Hg2ZnCd7S4Se6 (Cm, monoclinic); HSE06 hybrid DFT (remark: doubtful: it includes the strain energy of another functional's geometry); excess enthalpy over a mechanical mixture of R3m HgZn4S2Se3 and R3m HgCd4S2Se3: 1.955 meV atom⁻¹